CeBiOS2 [P4/nmm, #129] was studied in r2SCAN+rVV10, where its principal component of the electric field gradient at the bismuth site equals -20.3 ×10²¹ V/m², its quadrupole asymmetry parameter for bismuth equals 0.19, its modulus of the bismuth nuclear quadrupole coupling e²Qq/h equals 207 MHz, its position of the highest-frequency peak in the bismuth NQR spectrum equals 34.4 MHz, its principal component of the electric field gradient at the oxygen site equals 0.46 ×10²¹ V/m² and its quadrupole asymmetry parameter for oxygen equals 0.38.
Cr2TiSe6 [C2/m, #12] was studied in r2SCAN+rVV10, where its principal component of the electric field gradient at the chromium site equals -1.65 ×10²¹ V/m², its quadrupole asymmetry parameter for chromium equals 0.15, its modulus of the chromium nuclear quadrupole coupling e²Qq/h equals 5.99 MHz, its position of the highest-frequency peak in the chromium NQR spectrum equals 3.00 MHz, its principal component of the electric field gradient at the titanium site equals -2.71 ×10²¹ V/m² and its quadrupole asymmetry parameter for titanium equals 0.28.
Within r²SCAN, TiRh4Ga3 [P4/mmm, #123] is found to have a principal component of the electric field gradient at the titanium site of 0.07 ×10²¹ V/m², a quadrupole asymmetry parameter for titanium of 0.00, a modulus of the titanium nuclear quadrupole coupling e²Qq/h of 0.414 MHz, a position of the highest-frequency peak in the titanium NQR spectrum of 0.089 MHz, a principal component of the electric field gradient at the rhodium site of -2.38 ×10²¹ V/m² and a quadrupole asymmetry parameter for rhodium of 0.51.
Within r²SCAN, AcTc2O8Br [C2/m, #12] is found to have a principal component of the electric field gradient at the bromine site of 11.1 ×10²¹ V/m², a quadrupole asymmetry parameter for bromine of 0.05, a modulus of the bromine nuclear quadrupole coupling e²Qq/h of 83.1 MHz and a position of the highest-frequency peak in the bromine NQR spectrum of 41.6 MHz.
Within r²SCAN, Y2Sc4Ni3C3 [C2/c, #15] is found to have a principal component of the electric field gradient at the yttrium site of 1.62 ×10²¹ V/m² and a quadrupole asymmetry parameter for yttrium of 0.03.
Within r2SCAN+U, Cu2Mn2O7 [C2/c, #15] is found to have a principal component of the electric field gradient at the copper site of -15.2 ×10²¹ V/m², a quadrupole asymmetry parameter for copper of 0.42, a modulus of the copper nuclear quadrupole coupling e²Qq/h of 81.0 MHz, a position of the highest-frequency peak in the copper NQR spectrum of 41.7 MHz, a principal component of the electric field gradient at the manganese site of 2.30 ×10²¹ V/m² and a quadrupole asymmetry parameter for manganese of 0.48.
C7H8N2OS [P21/c, #14] was studied in r2SCAN+rVV10, where its principal component of the electric field gradient at the oxygen site equals -15.2 ×10²¹ V/m², its quadrupole asymmetry parameter for oxygen equals 0.06, its modulus of the oxygen nuclear quadrupole coupling e²Qq/h equals 9.40 MHz, its position of the highest-frequency peak in the oxygen NQR spectrum equals 2.82 MHz, its principal component of the electric field gradient at the sulfur site equals 17.2 ×10²¹ V/m² and its quadrupole asymmetry parameter for sulfur equals 0.93.
Within r²SCAN, Sc3Rh4As4 [Immm] is found to have a principal component of the electric field gradient at the rhodium site of 3.94 ×10²¹ V/m² and a quadrupole asymmetry parameter for rhodium of 0.80.
SrNb(PO4)2 [C2/m, #12] was studied in r²SCAN, where its principal component of the electric field gradient at the strontium site equals -7.10 ×10²¹ V/m², its quadrupole asymmetry parameter for strontium equals 0.56, its modulus of the strontium nuclear quadrupole coupling e²Qq/h equals 52.4 MHz, its position of the highest-frequency peak in the strontium NQR spectrum equals 8.50 MHz, its principal component of the electric field gradient at the niobium site equals -9.51 ×10²¹ V/m² and its quadrupole asymmetry parameter for niobium equals 0.53.
Within r²SCAN, PdCu3Zn4 [P4/mmm, #123] is found to have a principal component of the electric field gradient at the zinc site of 1.05 ×10²¹ V/m², a quadrupole asymmetry parameter for zinc of 0.83, a modulus of the zinc nuclear quadrupole coupling e²Qq/h of 3.11 MHz and a position of the highest-frequency peak in the zinc NQR spectrum of 0.845 MHz.
Within r²SCAN, TaPd2Zn [P4/mmm, #123] is found to have a principal component of the electric field gradient at the tantalum site of -1.28 ×10²¹ V/m², a quadrupole asymmetry parameter for tantalum of 0.00, a modulus of the tantalum nuclear quadrupole coupling e²Qq/h of 98.1 MHz, a position of the highest-frequency peak in the tantalum NQR spectrum of 21.0 MHz, a principal component of the electric field gradient at the palladium site of 0.21 ×10²¹ V/m² and a quadrupole asymmetry parameter for palladium of 0.00.
NbNi5Zn4 [P4/mmm] was studied in r²SCAN, where its principal component of the electric field gradient at the niobium site equals -4.14 ×10²¹ V/m², its quadrupole asymmetry parameter for niobium equals 0.00, its modulus of the niobium nuclear quadrupole coupling e²Qq/h equals 32.0 MHz and its position of the highest-frequency peak in the niobium NQR spectrum equals 5.34 MHz.
Within r2SCAN+rVV10, Rb3Pu2HfTe6 [C2/m, #12] is found to have a principal component of the electric field gradient at the hafnium site of -2.81 ×10²¹ V/m², a quadrupole asymmetry parameter for hafnium of 0.39, a modulus of the hafnium nuclear quadrupole coupling e²Qq/h of 229 MHz and a position of the highest-frequency peak in the hafnium NQR spectrum of 48.2 MHz.
Ag(C6H6N4)(PF6) [P-1, #2] was studied in r2SCAN+rVV10, where its principal component of the electric field gradient at the silver site equals -25.0 ×10²¹ V/m², its quadrupole asymmetry parameter for silver equals 0.18, its principal component of the electric field gradient at the phosphorus site equals 0.45 ×10²¹ V/m² and its quadrupole asymmetry parameter for phosphorus equals 0.75.
Within r2SCAN+rVV10, LiBe2AlTe4 [I-42m, #121] is found to have a principal component of the electric field gradient at the lithium site of -0.022 ×10²¹ V/m², a quadrupole asymmetry parameter for lithium of 0.00, a modulus of the lithium nuclear quadrupole coupling e²Qq/h of 0.021 MHz, a position of the highest-frequency peak in the lithium NQR spectrum of 0.011 MHz, a principal component of the electric field gradient at the beryllium site of 0.073 ×10²¹ V/m² and a quadrupole asymmetry parameter for beryllium of 0.00.
C16H13Br2ClN2O3 [P21] was studied in r2SCAN+rVV10, where its principal component of the electric field gradient at the chlorine site equals 35.3 ×10²¹ V/m², its quadrupole asymmetry parameter for chlorine equals 0.10, its modulus of the chlorine nuclear quadrupole coupling e²Qq/h equals 69.8 MHz and its position of the highest-frequency peak in the chlorine NQR spectrum equals 35.0 MHz.
Within r²SCAN, CsIr2As2 [I4/mmm, #139] is found to have a principal component of the electric field gradient at the cesium site of -9.52 ×10²¹ V/m², a quadrupole asymmetry parameter for cesium of 0.00, a modulus of the cesium nuclear quadrupole coupling e²Qq/h of 0.790 MHz, a position of the highest-frequency peak in the cesium NQR spectrum of 0.169 MHz, a principal component of the electric field gradient at the arsenic site of -7.29 ×10²¹ V/m² and a quadrupole asymmetry parameter for arsenic of 0.00.
Sr2Zn4In3Ge [P-4m2] was studied in r²SCAN, where its principal component of the electric field gradient at the strontium site equals 1.99 ×10²¹ V/m², its quadrupole asymmetry parameter for strontium equals 0.68, its modulus of the strontium nuclear quadrupole coupling e²Qq/h equals 14.6 MHz, its position of the highest-frequency peak in the strontium NQR spectrum equals 2.35 MHz, its principal component of the electric field gradient at the germanium site equals -8.70 ×10²¹ V/m² and its quadrupole asymmetry parameter for germanium equals 0.00.
Na2InTiS4 [P2/m, #10] was studied in r²SCAN, where its principal component of the electric field gradient at the indium site equals 3.79 ×10²¹ V/m², its quadrupole asymmetry parameter for indium equals 0.06, its modulus of the indium nuclear quadrupole coupling e²Qq/h equals 70.8 MHz, its position of the highest-frequency peak in the indium NQR spectrum equals 11.8 MHz, its principal component of the electric field gradient at the titanium site equals 7.77 ×10²¹ V/m² and its quadrupole asymmetry parameter for titanium equals 0.01.
K2CuMnS4 [Fddd, #70] was studied in r²SCAN, where its principal component of the electric field gradient at the sulfur site equals -7.02 ×10²¹ V/m², its quadrupole asymmetry parameter for sulfur equals 0.97, its modulus of the sulfur nuclear quadrupole coupling e²Qq/h equals 11.8 MHz and its position of the highest-frequency peak in the sulfur NQR spectrum equals 6.74 MHz.
chalcopyrite BeGeP2 was studied in r²SCAN, where its principal component of the electric field gradient at the beryllium site equals -0.02 ×10²¹ V/m², its quadrupole asymmetry parameter for beryllium equals 0.00, its modulus of the beryllium nuclear quadrupole coupling e²Qq/h equals 0.026 MHz, its position of the highest-frequency peak in the beryllium NQR spectrum equals 0.013 MHz, its principal component of the electric field gradient at the germanium site equals 0.29 ×10²¹ V/m² and its quadrupole asymmetry parameter for germanium equals 0.00.
Within r²SCAN, CrZnAl2 [P4/mmm, #123] is found to have a principal component of the electric field gradient at the chromium site of -0.28 ×10²¹ V/m², a quadrupole asymmetry parameter for chromium of 0.00, a modulus of the chromium nuclear quadrupole coupling e²Qq/h of 1.02 MHz, a position of the highest-frequency peak in the chromium NQR spectrum of 0.512 MHz, a principal component of the electric field gradient at the zinc site of 2.08 ×10²¹ V/m² and a quadrupole asymmetry parameter for zinc of 0.00.
Within r2SCAN+rVV10, C4H8CdO6 [P21/c, #14] is found to have a principal component of the electric field gradient at the cadmium site of 7.83 ×10²¹ V/m² and a quadrupole asymmetry parameter for cadmium of 0.65.
Within r²SCAN, Ti2MoIr [P4/mmm] is found to have a principal component of the electric field gradient at the titanium site of -0.49 ×10²¹ V/m², a quadrupole asymmetry parameter for titanium of 0.33, a modulus of the titanium nuclear quadrupole coupling e²Qq/h of 2.93 MHz, a position of the highest-frequency peak in the titanium NQR spectrum of 0.620 MHz, a principal component of the electric field gradient at the molybdenum site of -5.28 ×10²¹ V/m² and a quadrupole asymmetry parameter for molybdenum of 0.00.
Within r2SCAN+rVV10, Cs2NaBAs2 [C2/m, #12] is found to have a principal component of the electric field gradient at the sodium site of 0.66 ×10²¹ V/m², a quadrupole asymmetry parameter for sodium of 0.50, a modulus of the sodium nuclear quadrupole coupling e²Qq/h of 1.67 MHz and a position of the highest-frequency peak in the sodium NQR spectrum of 0.871 MHz.
Ra2FePuO6 [Fm-3m] was studied in r2SCAN+U, where its principal component of the electric field gradient at the radium site equals -0.30 ×10²¹ V/m², its quadrupole asymmetry parameter for radium equals 0.00, its principal component of the electric field gradient at the iron site equals -0.022 ×10²¹ V/m², its quadrupole asymmetry parameter for iron equals 0.00, its principal component of the electric field gradient at the oxygen site equals 5.56 ×10²¹ V/m² and its quadrupole asymmetry parameter for oxygen equals 0.06.
K4Re2OCl10 [I4/mmm, #139] was studied in r2SCAN+rVV10, where its principal component of the electric field gradient at the rhenium site equals -27.5 ×10²¹ V/m², its quadrupole asymmetry parameter for rhenium equals 0.00, its modulus of the rhenium nuclear quadrupole coupling e²Qq/h equals 1290 MHz, its position of the highest-frequency peak in the rhenium NQR spectrum equals 387 MHz, its principal component of the electric field gradient at the oxygen site equals 4.12 ×10²¹ V/m² and its quadrupole asymmetry parameter for oxygen equals 0.02.
Ba3Zn2In [P4/mmm, #123] was studied in r²SCAN, where its principal component of the electric field gradient at the zinc site equals 0.70 ×10²¹ V/m², its quadrupole asymmetry parameter for zinc equals 0.00, its modulus of the zinc nuclear quadrupole coupling e²Qq/h equals 2.06 MHz, its position of the highest-frequency peak in the zinc NQR spectrum equals 0.618 MHz, its principal component of the electric field gradient at the indium site equals -6.11 ×10²¹ V/m² and its quadrupole asymmetry parameter for indium equals 0.00.
Within r²SCAN, Cs2UO4 [I4/mmm] is found to have a principal component of the electric field gradient at the cesium site of 0.141 ×10²¹ V/m², a quadrupole asymmetry parameter for cesium of 0.00, a modulus of the cesium nuclear quadrupole coupling e²Qq/h of 0.012 MHz, a position of the highest-frequency peak in the cesium NQR spectrum of 0.003 MHz, a principal component of the electric field gradient at the uranium site of 36.9 ×10²¹ V/m² and a quadrupole asymmetry parameter for uranium of 0.00.
KCuBr2 [Cmcm] was studied in r2SCAN+rVV10, where its principal component of the electric field gradient at the potassium site equals 0.50 ×10²¹ V/m², its quadrupole asymmetry parameter for potassium equals 0.16, its modulus of the potassium nuclear quadrupole coupling e²Qq/h equals 0.724 MHz, its position of the highest-frequency peak in the potassium NQR spectrum equals 0.363 MHz, its principal component of the electric field gradient at the copper site equals -1.65 ×10²¹ V/m² and its quadrupole asymmetry parameter for copper equals 0.70.
Zr6IrIn2 [P-62m, #189] was studied in r²SCAN, where its principal component of the electric field gradient at the indium site equals 17.6 ×10²¹ V/m², its quadrupole asymmetry parameter for indium equals 0.00, its modulus of the indium nuclear quadrupole coupling e²Qq/h equals 328 MHz and its position of the highest-frequency peak in the indium NQR spectrum equals 54.7 MHz.
Within r²SCAN, Sr2PtGeN [P21/m, #11] is found to have a principal component of the electric field gradient at the germanium site of 10.0 ×10²¹ V/m², a quadrupole asymmetry parameter for germanium of 0.87, a modulus of the germanium nuclear quadrupole coupling e²Qq/h of 47.6 MHz, a position of the highest-frequency peak in the germanium NQR spectrum of 7.42 MHz, a principal component of the electric field gradient at the nitrogen site of 2.26 ×10²¹ V/m² and a quadrupole asymmetry parameter for nitrogen of 0.26.